Calculated properties

formula & space group & functional & electron occupation of the 3d subshell per zinc atom & mean energy of the filled zinc 3d states measured from the valence band edge [eV] & electron occupation of the 5s subshell per tellurium atom & mean energy of the filled tellurium 5s states measured from the valence band edge [eV] & electron occupation of the 5p subshell per tellurium atom & mean energy of the filled tellurium 5p states measured from the valence band edge [eV] \\
\hline
tetragonal ZnBeTe$_{2}$ & I-42d & r2SCAN+rVV10 & 10 & -6.92 & 1.6 & -11.23 & 4.6 & -2.64 \\